Zn on In's site in bixbyite In2O3 [Ia-3] (charge +1, spin 1, on the In site with 6 O at a mean 2.19 Å, about C2 symmetry, nucleus: In with 6 O at 2.12 to 2.27 Å, 2.27 Å from the atom with the most spin, mean of 2 alike) was studied in HSE06 hybrid DFT (remark: a lower, rearranged state exists; the isotropic part lacks core polarization), where its A_iso(¹¹⁵In) equals -26.4 MHz and its ¹¹⁵In anisotropic HF coupling A_aniso (A∥ = A_iso + 2A_aniso) equals -1.06 MHz.
A vacancy of Zn next to a vacancy of Zn in InGaZnO4 [P2/m] (Ga and Zn ordered in rows, charge -1, spin 1/2, about C1 symmetry, nucleus: In with 6 O at 2.07 to 2.30 Å, 3.9 Å from the atom with the most spin) was studied in DD-PBE0 on HSE06 geometries (remark: the isotropic part lacks core polarization), where its A_iso(¹¹⁵In) equals -4.76 MHz and its ¹¹⁵In anisotropic HF coupling A_aniso (A∥ = A_iso + 2A_aniso) equals 0.22 MHz.